First-principles data

compound & system & method & remark & result \\
\hline
aqueous cleavage of the Si-O bond of Si(CH2SiH3)(OH)2-OSiH3 (a cluster model of a low-k film or a silane's monolayer) by HF with H3O⁺ & microsolvated by 3 additional H2O, c(preassociated etchant) = 1 mol/L, associative path & ωB97M-V/SMD//B3LYP-D4 & this method missed its lab check & free energy of the adduct INT4 relative to the isolated reactants at 25 °C 40.7 kJ/mol; ΔG$_{PC}$ relative to isolated reactants (T = 25 °C) 7.9 kJ/mol \\
ruthenium & substitutional In atom & r²SCAN & the same calculation in PBEsol missed its lab check & trace of the relaxation volume tensor 5.8 Å3; rate of change of formation energy with (001) in-plane biaxial tensile strain -124 meV/%; strain derivative of the defect formation energy under uniaxial tension along [100] -46 meV/% \\
the aqueous reaction H2O2 + H16GeSi9 (SMILES [SiH2]1[SiH]2[SiH2][SiH]3[SiH2][SiH]1[SiH2][SiH]([SiH2]2)[GeH2]3) → H2O + H16GeOSi9 (SMILES [O]1[GeH2][SiH]2[SiH2][SiH]3[SiH2][SiH]1[SiH2][SiH]([SiH2]3)[SiH2]2) & undissociated molecules at 1 mol/L in pure water, no explicit solvent & r²SCAN-D4/SMD//B3LYP-D4 & checked against only a few measurements & G(products) − G(reactants) at 25 °C -383.9 kJ/mol \\
lanthanum-doped HfO$_{2}$, monoclinic P21/c polymorph, 12.5% cation-site substitution, 3.12% of O sites vacant as compensation & no applied stress, one SQS realization with cell contents Hf$_{28}$La$_{4}$O$_{62}$ & r²SCAN+rVV10 & not checked against measurements & total energy difference with respect to the polar Pca2_1 polymorph -2.5 meV per formula unit \\